Simulation summary

r²SCAN+rVV10 predicts that rocksalt CdS (#225) has a median energy of optical transitions of 5.027 eV. GAM gives Cd4SiGeSe8 (Amm2) a median energy of optical transitions of 4.834 eV. PBEsol0 gives La2Cu2SO3 (R-3m) a median energy of optical transitions of 8.087 eV. r2SCAN gives SrSeV2O8 (C2/m) a median energy of optical transitions of 5.814 eV. PBEsol gives monoclinic SnPb5S3Te3 (#8) a median energy of optical transitions of 2.087 eV. r2SCAN predicts that rhombohedral TiSn3S6Se2 (#166) has a median energy of optical transitions of 4.287 eV. PBEsol predicts that monoclinic Ag2AlBS4 (#5) has a median energy of optical transitions of 5.647 eV. PBE0 gives Rh2BiPS2 (P21) a median energy of optical transitions of 4.060 eV. HSE06 gives BaSrAgSb (F-43m) a median energy of optical transitions of 1.064 eV. HSE06 predicts that Bi3ScO6 (R-3) has a median energy of optical transitions of 6.985 eV. r2SCAN predicts that tetragonal BaAg2O2 (#141) has a median energy of optical transitions of 5.493 eV. evGW0@PBEsol predicts that SnSeTe (C2) has a median energy of optical transitions of 2.110 eV.